First-principles data

| crystal | symmetry | case | method | remark | result |
|---|---|---|---|---|---|
| Sc<sub>3</sub>InAl<sub>2</sub>N<sub>6</sub> | Pmmm | mercury incorporated on the aluminum sublattice, 1-in-8 replacement | r2SCAN+D3(BJ)-ATM | doubtful: the moment doesn't fit the electron count, so bands are partly filled on this k-mesh | total magnetic moment per cell 0.584 μB; maximum spin magnetic moment on a single atom 0.106 μB |
| Ta<sub>2</sub>Sn<sub>3</sub>SSe<sub>9</sub> | P3m1 | neutral vacant selenium site (site 2 of 9), 45 atoms per supercell, pure elements as reference | PET-MAD-S 1.6 (machine-learned potential) | doubtful: it includes the strain energy of another functional's geometry | E<sub>f</sub> 2.5 eV |
| Ti<sub>2</sub>MoAl | P4/mmm | neutral vacant molybdenum site, 32-atom simulation cell | r2SCAN+SOC | - | DOS near E<sub>F</sub> (about ±0.4 eV) 0.728 states/eV per atom |
| AgCoCl<sub>3</sub> | Cmc2<sub>1</sub> | two-dimensional crystal, 2-layer | PBEsol+DMFT | not the ground state | largest long-lived d-shell local moment in the paramagnetic state 2.889 μB; instantaneous d-shell moment (maximum over sites) 2.909 μB |